DFT results

LaMgPd (P-62m, No. 189) | DFT-PBEsol | volume: 23.1 Å³ per atom
HfPd2Sr(110) (P4/mmm, No. 123), 9.6 Å film | hybrid DFT (HSE06) | computed band gap: 0.00 eV
Ge2La2Pd (C2/m, No. 12), neutral hydrogen interstitial (H_i), 30-atom cell | rev-vdW-DF2 | density of states within about 0.4 eV of the Fermi level: 0.602 states/eV per atom
O4Pb2Sn (P1, No. 1) | mBJ | hole mass (harmonic mean over directions): 1.490 m_e
Hg2Zn2SeTe3 (P-4m2), Sb substituting for Zn, 1 in 8 | DFT (r2SCAN) (remark: doubtful) | substitution energy: 2.40 eV
In3Se4 (C2/m), (110) surface, 7.6 Å film | hybrid DFT (HSE06) (remark: doubtful: it includes the strain energy of another functional's geometry) | surface energy: 0.16 J/m²
In2O7Si2 (C2/m, No. 12), iron replacing silicon (Fe_Si), 1 in 8 | MGGAC | net spin moment of the cell: 3.955 μB | largest spin moment on one atom: 3.269 μB
Pd4RhZn5 (P4/mmm, No. 123) | DFT-PBEsol | volume: 13.6 Å³ per atom